First-principles data

We ran r2SCAN+SOC on the (010) surface of YIrSi in Pnma (6.3 Å film) and found that its work function is 4.02 eV.
We ran LDA on the (001) facet of Au6RuHf2 in C2/m (t_film = 18.5 Å) and found that its work function is 4.59 eV.